triclinic Ba4Si2Se3S5 (P1) by SevenNet-l3i5 (machine-learned potential) -> average volume per atom 29.3 Å³ per atom
trigonal Ti4S5Te3 (P3m1), uniaxial [11-20] strain of +2.4% by r²SCAN+D3(BJ) -> average volume per atom 22.6 Å³ per atom